Simulation summary

1. NaGaGeO4 (No. 82): r²SCAN harmonic average of the effective mass of holes over crystal directions 2.662 m0
2. Zr2Co2NiPd (No. 12): optB86b-vdW density of electronic states g(E) within roughly 0.2 eV on either side of the Fermi level 1.173 states/eV per atom
3. YSc2In3N6 (No. 164): r²SCAN (remark: without LO-TO splitting) highest-frequency Γ mode without LO–TO splitting 629 1/cm
4. HgWO4 (No. 88): PBEsol lowest optical phonon frequency at Γ (imaginary shown as negative) 63.45 1/cm, average electronic part of the relative permittivity 5.701, polarization-averaged long-wavelength refractive index 2.388